Calculated properties

AgCuAl2Te4 in I-42m by PBEsol (remark: doubtful) => mean electronic relative permittivity 9.980, mean lattice thermal conductivity at 300 K 4.966 W/(m K), lattice thermal conductivity across the c axis at 300 K 5.234 W/(m K), lattice thermal conductivity along the c axis at 300 K 4.432 W/(m K), mean lattice thermal conductivity at 300 K with a single isotope of each element 5.027 W/(m K), long-wavelength refractive index (mean over directions) 3.159
Mg2SiTe2Se2 in Fmm2, #42 by AM05 => mean electronic relative permittivity 5.725, long-wavelength refractive index (mean over directions) 2.393
BaLuO6Cl in P312 by PBEsol (remark: doubtful) => mean electronic relative permittivity 3.973, long-wavelength refractive index (mean over directions) 1.993
Mg2ZrS3O in Cm, #8 by PBEsol => mean electronic relative permittivity 5.299, long-wavelength refractive index (mean over directions) 2.302
LaZnAsO in R-3m, #166 by PBEsol (remark: doubtful) => mean electronic relative permittivity 9.666, long-wavelength refractive index (mean over directions) 3.109
HgBe7S5Se3 in P3m1, #156 by PBEsol (remark: doubtful) => mean electronic relative permittivity 6.236, long-wavelength refractive index (mean over directions) 2.497
YAgOS in R-3m, #166 by PBEsol (remark: doubtful) => mean electronic relative permittivity 6.645, long-wavelength refractive index (mean over directions) 2.578
CaSnO3 in Imma, #74 by PBEsol => mean electronic relative permittivity 4.365, long-wavelength refractive index (mean over directions) 2.089
Sr2TlInBr6 in R3, #146 by r²SCAN => mean electronic relative permittivity 3.288, long-wavelength refractive index (mean over directions) 1.813, birefringence (extraordinary less ordinary index) -0.030
LaAlBr6 in Fm-3m by EV93 => mean electronic relative permittivity 3.342, long-wavelength refractive index (mean over directions) 1.828, birefringence (extraordinary less ordinary index) 0.000
CsRbK2ZnSb2 in R3m, #160 by PBEsol (remark: doubtful) => mean electronic relative permittivity 5.270, long-wavelength refractive index (mean over directions) 2.296
spinel CdAl2O4 by LDA => mean electronic relative permittivity 3.718, long-wavelength refractive index (mean over directions) 1.928, birefringence (extraordinary less ordinary index) 0.000
K2HfF4BrCl in Cm, at 3 GPa by EV93 => mean electronic relative permittivity 2.523, long-wavelength refractive index (mean over directions) 1.589
Y4N2BrCl5 in Cm, #8 by r²SCAN => mean electronic relative permittivity 3.792, long-wavelength refractive index (mean over directions) 1.947
BaTeI in Immm by PBEsol (remark: doubtful) => mean electronic relative permittivity 5.316, long-wavelength refractive index (mean over directions) 2.306
MgCd3S3Se in Cm, #8 by r²SCAN => mean electronic relative permittivity 5.173, long-wavelength refractive index (mean over directions) 2.274
Ca2LaNbO6 in R3, #146, -1% isotropic strain within the (0001) plane by GAM => mean electronic relative permittivity 4.442, long-wavelength refractive index (mean over directions) 2.108, birefringence (extraordinary less ordinary index) -0.044
Cs2Na2TiTe4 in C222, #21 by r2SCAN+D3(BJ)-ATM => mean electronic relative permittivity 4.245, long-wavelength refractive index (mean over directions) 2.060
RbKAgAs in P21/m, #11 by PBEsol (remark: doubtful) => mean electronic relative permittivity 7.021, long-wavelength refractive index (mean over directions) 2.650
BeCd2Se3 in P3m1, #156 by AM05 (remark: doubtful) => mean electronic relative permittivity 7.232, long-wavelength refractive index (mean over directions) 2.689
Sr6Te2S3Se in C2, #5 by r²SCAN => mean electronic relative permittivity 4.745, long-wavelength refractive index (mean over directions) 2.178
Be2ZnHgS4 in P-42m, #111, ε_biax = +1% in the (001) plane, all other strains zero by AK13 => mean electronic relative permittivity 5.280, long-wavelength refractive index (mean over directions) 2.298, birefringence (extraordinary less ordinary index) 0.053
SrZrAs2O8 in C2/m, #12 by PBEsol => mean electronic relative permittivity 3.367, long-wavelength refractive index (mean over directions) 1.835
LaCdO2Br in I4mm by SG4 (remark: doubtful) => mean electronic relative permittivity 4.517, long-wavelength refractive index (mean over directions) 2.125